Computed values

Bi2In2Sb2Te9 [C2/m, monoclinic] by HSE12s -> calculated bandgap 0.25 eV
MgHfCuZn(110) slab [F-43m, cubic], 9.0 Å film by mBEEF -> calculated bandgap 0.00 eV
SrHfO3 (strontium hafnate) [Cmcm, orthorhombic] by HSE06 (remark: doubtful: two programs disagree under PBEsol) -> volume per atom 20.9 Å^3/atom
PdAuAg [C2, monoclinic] by PBEsol -> θ_D^el 242.1 K
SrLuCuSe3 [Cmcm, orthorhombic], zinc on the copper site, 1 in 6 by HSE06 -> calculated max. energy gap near E_F 1.947 eV, calculated energy gap between occupied and unoccupied states 0.000 eV
HfTaS2Se2 [C2/m, monoclinic], atomically thin sheet, 4 layers by HSE06+D3(BJ) -> calculated bandgap 0.00 eV
Zr10IrSb5 [C2, monoclinic] by r2SCAN -> lattice constant a 12.48 angstrom, cell parameter along the b axis 11.15 angstrom, c-axis lattice parameter 5.603 angstrom
Cd3SSe2 [Cc, monoclinic] by PET-OMAD-S (machine-learned potential) -> volume per atom 26.9 Å^3/atom
Mn4FePtNi4, (110) slab, about 9 Å thick (on the ordered crystal's own axes) by HISS -> average DOS within approximately ±0.2 eV of the Fermi level 0.164 states/eV per atom, near-E_F spin polarization 17.94 %, largest atomic spin magnetic moment 4.367 μB
ZrI2, neutral I vacancy (site 1 of 2) in a sheet, 36-atom cell, I-rich by PET-OMat-S (machine-learned potential) -> E_form 2.99 eV
WRuCo2 [P4/mmm, tetragonal], neutral tungsten antisite on the ruthenium site, 32-atom cell by r2SCAN -> average outward displacement of the defect's nearest neighbors 0.015 angstrom, maximum host-atom displacement 0.051 angstrom
AuInCr4S8 [F-43m], neutral Au-on-Cr antisite, 28-atom cell, from the pure elements by LDA (remark: doubtful: it includes the strain energy of another functional's geometry) -> E_form 1.86 eV
hcp aluminum(10-11) slab, 19.6 Å film by HSE06 (remark: doubtful: it includes the strain energy of another functional's geometry) -> E_surf 0.87 J m-2; vs lab value: Al (fcc, Fm-3m): mean surface energy = 1.1 J/m²
Sc4IrAl3 [Pmmm] by r²SCAN+SOC -> average DOS within approximately ±0.4 eV of the Fermi level 0.382 states/eV per atom
Ta4In [I4/m, tetragonal] by PBEsol -> average DOS within approximately ±0.2 eV of the Fermi level 0.771 states/eV per atom
CaPtAs [P-6m2] by r²SCAN+SOC (remark: doubtful) -> average DOS within approximately ±0.4 eV of the Fermi level 0.452 states/eV per atom